* BaCoNiP2 (space group I-4m2): r²SCAN unit-cell edge length a 3.839 Å, c lattice constant 12.28 Å, ρ 5.818 g cm⁻³, mean NN distance 2.440 Å, shortest interatomic distance d$_{min}$ 2.212 Å
* BaGa$_{2}$Al$_{4}$ (space group Cmmm): r²SCAN unit-cell edge length a 4.489 Å, length of lattice vector b 14.84 Å, c lattice constant 4.442 Å, ρ 4.320 g cm⁻³, mean NN distance 2.759 Å, shortest interatomic distance d$_{min}$ 2.636 Å